Calculated properties

Pb2Sn2Se3Te (#47)
functional: r²SCAN+rVV10
cell volume per atom: 29.1 Å3/atom

In2SnS (#122), (001) biaxial strain, ε = -0.75%
functional: DFT-LDA
cell volume per atom: 29.4 Å3/atom

BeZn2Te3 (#44)
functional: PET-OMAD-S+D3(BJ) (machine-learned potential)
cell volume per atom: 24.9 Å3/atom

NbS2F2 (P-1), at 1 GPa
functional: SevenNet-l3i5+D3(BJ) (machine-learned potential)
cell volume per atom: 16.3 Å3/atom